CuNb2S5O (space group P1) (+1.5% uniaxial strain along [010]) was studied in r2SCAN+rVV10, where its density of states N(E) averaged over approximately EF ± 0.2 eV equals 0.271 states/eV per atom, its strain energy per atom equals 0.757 meV atom⁻¹ and its axial stress under uniaxial loading (tensile positive) equals 0.761 GPa.
Within PET-OMat-S (machine-learned potential), cubic InNbNi2 (space group Fm-3m, no. 225) is found to have a GH of 48.29 GPa, a Young's modulus E in the Hill approximation of 132.2 GPa, an elastic constant C11 of 200.6 GPa, an elastic constant C12 of 152.7 GPa, an elastic constant C44 of 76.87 GPa and a νH of 0.369.
BaCdCO3F2 (space group P63/m) (on the lattice of BaZnCO3F2) was studied in PBEsol, where its static dielectric constant κ equals 13.
CaPtN (space group P42/mmc) was studied in PBEsol, where its minimum optical phonon frequency ω_min at the Γ point (imaginary modes negative) equals 63.24 1/cm.
orthorhombic Ag3La4Pt2Zn3 (space group Fmm2, no. 42) was studied in HSE06, where its formation energy per atom equals -0.6 eV per atom.
cubic AuPdTi2 (space group Fm-3m, no. 225) was studied in r2SCAN, where its formation energy per atom equals -0.4 eV per atom.
Within TASK, tetragonal CuInS4Sn (space group I-4, no. 82) is found to have a harmonic mean of the directional hole effective masses of 0.698 m_0.
orthorhombic FeO3Sc (space group Amm2, no. 38) (fixed TiFeO3 cell) was studied in PBEsol+SOC, where its net spin moment equals 0.8 μ_B/atom.